compound; space group; case; method; remark; specific surface energy [J m-2]
Ag4Cu; P4/mmm; (101) surface, 8.4 Å film; HSE; doubtful: it includes the strain energy of another functional's geometry; 1.0
tetragonal Ba5CaMg4(101) slab; P4/mmm; t_film = 8.4 Å; HSE; doubtful: it includes the strain energy of another functional's geometry; 0.5